DFT results

FeCo2Pt in P-6m2 by LAK => calculated band-gap energy 0.0 eV
cobalt(II) sulfide in P6₃/mmc, at 2 GPa by rSCAN => calculated band-gap energy 0.0 eV